1. ZnMg₃S₃Se (Pmm2), -1% (001) biaxial strain: DFT (PBEsol) volume 22 Å³/atom
2. barium hydride (BaH₂) (Pnma), uniaxial strain ε = +1.2% along [100]: DFT (PBEsol) static dielectric constant 11